Computed values

AgMnAlTe3 [P1] by DFT-HSE06 → calculated energy band gap 1.66 eV
TiFeO3 [Amm2, #38] by LAK (remark: doubtful: it includes the strain energy of another functional's geometry) → E_f -2.59 eV per atom; vs measured: TiFeO3 (trigonal, R-3): formation enthalpy = -1237.6 kJ/mol (298 K)